At the r2SCAN+rVV10 with HSE06 band edges level, SnS2(0001) (P-3m1) with a NiTe2(0001) (P-3m1) overlayer (remark: this method failed a lab check: a barrier's change between two metals on one substrate) shows an electron Schottky barrier of 0.288 eV and a hole Schottky barrier of 2.00 eV.
According to r2SCAN+rVV10 with HSE06 band edges, GeO2(110) (P4_2/mnm) with a NiGe(101) (Pnma) overlayer (remark: this method failed a lab check: a barrier's change between two metals on one substrate) has an electron Schottky barrier of 0.899 eV and a hole Schottky barrier of 2.85 eV.
At the r2SCAN+rVV10 with HSE06 band edges level, ZnS(10-10) (P6_3mc) [4H polytype] with a PtSe2(0001) (P-3m1) overlayer, coincidence cell 3 (remark: this method failed a lab check: a barrier's change between two metals on one substrate) shows an electron Schottky barrier of 2.12 eV and a hole Schottky barrier of 1.32 eV.
According to r2SCAN+rVV10 with HSE06 band edges, ZnCl2(110) (Pna2_1) with an Al(100) (Fm-3m) overlayer (remark: this method failed a lab check: a barrier's change between two metals on one substrate) has an electron Schottky barrier of 1.88 eV and a hole Schottky barrier of 3.69 eV.